clean amorphous InGaZnO<sub>4</sub> with adsorbed GeH<sub>4</sub>, coverage 0.86 per nm², intact
functional: rev-vdW-DF2//r²SCAN+rVV10
remark: not checked against measurements; one small patch, and a learned potential made the glass
adsorption energy, defined as E(adsorbate/surface) − E(surface) − E(free adsorbate): -0.51 eV

SiHCl<sub>3</sub> on Si-terminated C54 TiSi<sub>2</sub>(111) with 8.8 preadsorbed Si atoms per nm², 1.36 nm² cell
functional: rev-vdW-DF2
remark: this method missed its lab check on clean surfaces
energy of adsorption (negative = exothermic): -0.38 eV

Ca-doped polar orthorhombic Hf<sub>0.5</sub>Zr<sub>0.5</sub>O<sub>2</sub> (Pca2₁) with Ca on 3.12% of cation sites and charge-compensating vacancies on 1.56% of O sites, (111) film at -2% biaxial strain, one quasi-random Zr16Hf15CaO63 cell, uniform polarization reversal through the tetragonal structure
functional: DFT-PBEsol
remark: the same calculation in r2SCAN+rVV10 missed its lab check; the tetragonal structure is distorted; real films switch at far lower fields
intrinsic coercive field from the maximum slope of the switching path, forward: 8.9 MV/cm
intrinsic switching field from the maximum slope of the energy path, backward: 7.5 MV/cm

bare (100) face of TiN, O atom (bonded to H and O, and to Ti of the surface) of intact adsorbed H2O2, coverage 0.86 per nm²
functional: RPBE ΔSCF on r²SCAN+rVV10 geometries
remark: not checked against measurements; at best metastable, as a reacted form is lower
vacuum-referenced O 1s binding-energy shift ΔE<sub>b</sub> (adsorbate-free work function φ added) from O attached to H and O in gaseous H<sub>2</sub>O<sub>2</sub>: -4.82 eV

the aqueous oxidation of the Ge-H bond of Ge(SiH3)2(OH)-H (a cluster model of SiGe) by peracetic acid, 3 further explicit waters, etchant at 1 mol/L, one-step oxidation
functional: PBE0-D3(BJ)/SMD//B3LYP-D4
remark: this method missed its lab check
reactant-complex free energy at 25 °C, referenced to the free reactants: 19.5 kJ/mol
relative Gibbs free energy of the TS (separated reactants = 0, 25 °C, forms Ge-O and H-O, breaks Ge-H and O-O, transfers 2 H): 94.9 kJ/mol
ΔG<sub>PC</sub> relative to isolated reactants (T = 25 °C): -364.5 kJ/mol

interstitial Sc impurity in hydrogenated silicon carbonitride dielectric (amorphous SiCN:H, [H] = 39 at.%), Fermi level at mid-gap
functional: HSE06 on r²SCAN geometries
remark: not checked against measurements; the glass is a bond-switching model
stable charge state q: 1 e

dissociative electron capture by BH<sub>2</sub>(NCO) in the gas phase giving BH<sub>2</sub> + NCO⁻
functional: ωB97M-V//ωB97X-D3(BJ)
remark: not checked against measurements
thermodynamic threshold (T = 0 K): 2.46 eV

[Ga(C<sub>7</sub>H<sub>3</sub>NO<sub>4</sub>)(H<sub>2</sub>O)<sub>3</sub>]+ in water, octahedral, singlet, ligand bound by 2 carboxyl O and 1 ring N; ligand, in any protonation state: dipicolinate
functional: ωB97M-V/SMD//B3LYP-D4 with no outer waters
energy of the highest occupied molecular orbital: -10.423 eV
E<sub>LUMO</sub> (possibly a diffuse state): -0.214 eV
continuum solvation energy: -441.6 kJ/mol
dipole moment relative to the centre of mass: 11.41 D